ZnSbAs in R3m / HSE06, intrinsic part, bands filled at 300 K / HSE06 SHC: 454 ħ/e S/cm / HSE06 intrinsic SHC for a spin current polarized along its flow direction: 200 ħ/e S/cm
Ag₇Al₃ in C2/m / HSE06, intrinsic part, bands filled at 300 K / HSE06 SHC: 30 ħ/e S/cm / HSE06 intrinsic SHC for a spin current polarized along its flow direction: 110 ħ/e S/cm